At the r2SCAN level, ZrCuZn₅ [P4/mmm, no. 123] shows a real part of the dielectric constant at a wavelength of 633 nm of 2.3 and an imaginary dielectric function ε_2(633 nm) of 10.

At the r2SCAN level, BaGeF₆ [R3̄, no. 148] shows a K_0 of 45 GPa.

According to r2SCAN + spin-orbit coupling, CsNaSnBr₆ [P312, no. 149] has a valence-band spin splitting of 4 meV and a spin splitting Δ_CB of 0.00 meV.

According to r2SCAN+U, KGaUBr6 [P-31c] has a Ga quadrupolar coupling magnitude of 2.06 MHz, a frequency of the uppermost Ga NQR line of 1.03 MHz, a V_zz at the Br nucleus of -8.72 ×10²¹ V/m², a η_Q(Br) of 0.84, a Br quadrupolar coupling magnitude of 65.1 MHz and a frequency of the uppermost Br NQR line of 36.2 MHz.

At the r2SCAN level, BaVO₂(AsO₄) [P2₁/c, no. 14] shows a stiffness matrix element C44 of 36.8 GPa, a stiffness matrix element C55 of 36.5 GPa, a stiffness matrix element C66 of 28.0 GPa, a stiffness matrix element C15 of 2.7 GPa, a stiffness matrix element C25 of 0.9 GPa and a stiffness matrix element C35 of 0.7 GPa.

According to r2SCAN+rVV10, C₆H₆N₂O₂ [P2₁/c, no. 14] has a m_e* (DOS) of 7.0 m₀, an effective DOS N_c (T = 300 K) of 4.7e+20 per cm³, a ΔE to next CB of 0.00 eV, an effective mass (holes) of 2.6 m₀, a density of states effective mass of holes of 2.9 m₀ and an effective density of states in the valence band at 300 K of 1.2e+20 per cm³.

At the r2SCAN level, Ni₄Zn₃Sn [I4/mmm, no. 139] shows an average volume per atom of 12.5 Å3/atom.

At the r2SCAN level, Co6CuGa5 [Immm] shows a cobalt 3d density of states at the Fermi energy per eV per cobalt atom of 0.57, a copper 3d density of states at the Fermi energy per eV per copper atom of 0.27, a gallium 4s density of states at the Fermi energy per eV per gallium atom of 0.008 and a gallium 4p density of states at the Fermi energy per eV per gallium atom of 0.087.